According to PBE+U, a nanosheet of BiMnSbTe₄ (biaxially strained in plane by +2.4%) has a total magnetic moment per atom of 0.71 Bohr magnetons per atom.

According to LDA+SOC, ThGd (space group Pm-3m) (remark: not the ground state) has a total magnetic moment per atom of 3.53 Bohr magnetons per atom.